Calculated properties

r2SCAN run on NbZnGa (P4/nmm, no. 129) finished: formation energy = -0.26 eV per atom
PBEsol run on La5TlSe3S (Cm, no. 8) finished: formation energy = -1.71 eV per atom
MACE-MPA-0 (machine-learned potential) run on SnO2 (Fd-3m) finished: formation energy = -1.63 eV per atom; vs measured: SnO2 (rutile, P42/mnm): formation enthalpy = -138.8 kcal/mol
r2SCAN run on Cd2SeTe (Pmn21) finished: formation energy = -0.65 eV per atom
r2SCAN+SOC run on Ta3W2Mo (Cmmm, no. 65) finished: formation energy = -0.13 eV per atom
PET-OMat-S (machine-learned potential) run on W3GaAl3Ge2 (C2, no. 5) finished: formation energy = -0.06 eV per atom
vdW-DF2 run on SrGaSb (Pnma, no. 62) (remark: doubtful: it includes the strain energy of another functional's geometry) finished: formation energy = -0.68 eV per atom
HSE06 run on La2CrAl3 (P63/mmc, no. 194) (remark: doubtful: it includes the strain energy of another functional's geometry) finished: formation energy = -0.43 eV per atom
PBEsol run on Ta2Co3Sn (P63/mmc, no. 194) finished: formation energy = -0.15 eV per atom
MS2 run on ZrV5Ir2 (P-4m2, no. 115) (remark: doubtful: it includes the strain energy of another functional's geometry) finished: formation energy = -0.41 eV per atom
r2SCAN run on Zr4CN2O (Cmmm, no. 65) finished: formation energy = -1.98 eV per atom
PBEsol run on In8Ge2Sb4SeS (Amm2) finished: formation energy = -0.11 eV per atom
optB86b-vdW run on MgCd3STe3 (P3m1) (remark: doubtful: it includes the strain energy of another functional's geometry) finished: formation energy = -0.59 eV per atom
HSE06+D3(BJ) run on ordered Sb2S0.5Te2.5 (Pm, no. 6) finished: formation energy = -0.14 eV per atom
SevenNet-0 (machine-learned potential) run on ScAgGa (Immm, no. 71) finished: formation energy = -0.42 eV per atom
rVV10 run on Ag2MoBr6 (R-3, no. 148) finished: formation energy = -0.70 eV per atom